Simulation summary

- barium rhenium oxide (BaReO3) in No. 194: r2SCAN meta-GGA density 9.08 g/cm³, energy above competing phases 45 meV/atom, cohesive energy 5.93 eV/atom
- scandium indium tantalum nitride (Sc2In2Ta2N3) in No. 164: r2SCAN meta-GGA volume 14 Å³/atom
- Pd6SrNa2CsB2 in No. 191, face: (0 0 1): r2SCAN meta-GGA share of the equilibrium shape on {0001} 55 %
- MoYCaLiO6(10-1) slab in No. 7: r2SCAN meta-GGA surface energy 1.0 J/m2
- RbSbO3 in No. 201: r2SCAN+rVV10 shear modulus 56 GPa, Young's modulus 141 GPa
- NaZr4C2O4 in P2/m: r2SCAN meta-GGA net magnetic moment 0.0 μB/atom
- PaCoSn in F-43m, (100) surface, no spin: r2SCAN meta-GGA work function 3.6 eV
- Mg11Ga18S36 in P1: derived from HSE06, and from the study of self-trapping (r2SCAN, with the carrier's self-interaction removed), with any spin-orbit correction theoretical band gap, with any spin-orbit shift, less the depth of the self-trapped hole's level 1.48 eV
- LiNd3CuTiS4O28Te4 in No. 1: r2SCAN+U volume 14 Å³/atom
- nickel tin iodide (Ni2SnI6) in No. 160: r2SCAN+rVV10 shear modulus 10 GPa, Young's modulus 25 GPa
- La47RuAl16 intermetallic in No. 139: GGA-PBEsol density 6.35 g/cm³, energy above competing phases 37 meV/atom, states at Fermi level 1.13 per eV per atom
- titanium aluminum carbide (TiAl8C7) in No. 166: r2SCAN meta-GGA shear modulus 122 GPa, Young's modulus 299 GPa
- RaSnO3 in P63/mmc: r2SCAN+rVV10 surface energy of the lowest termination of (001) 1.31 J/m²
- ScFeGa5 intermetallic in No. 123, (112) slab: r2SCAN meta-GGA work function 4.4 eV
- NbTaTi2HfC4N in No. 8: r2SCAN meta-GGA volume 11 Å³/atom
- MnCo4Al5 in P4/m, (120) surface: r2SCAN meta-GGA surface energy 2.1 J/m2
- thallium(I) arsenate (Tl3AsO4) in No. 173: HSEsol formation energy -1.1 eV/atom
- AlBa3O3NH2 in No. 42: r2SCAN+rVV10 volume 15 Å³/atom
- Er2Pt9Ga3 intermetallic in No. 15, (31-1) slab: r2SCAN meta-GGA surface energy 1.7 J/m2
- normal spinel Mg2SnO4 in Fd-3m, gap: HSE06, wavelength: 589, thickness: 500: r2SCAN meta-GGA theoretical Kane energy of the transition across the least direct gap 6.38 eV
- Hf10Ga7 in P-31m, (2-1-12) surface: r2SCAN meta-GGA work function 4.1 eV
- X2-Y2SiO5 in C2/c, (10-1) surface: r2SCAN meta-GGA adsorption energy of whole H2 in r2SCAN -0.15 eV
- NaSn8Ge22MoTe32 in No. 8: r2SCAN+rVV10 (remark: with spin-orbit coupling) energy above competing phases 66 meV/atom
- iron aluminum silicide (Fe3Al3Si2) in No. 52, (013) slab: RPBE adsorption energy of N by RPBE -0.51 eV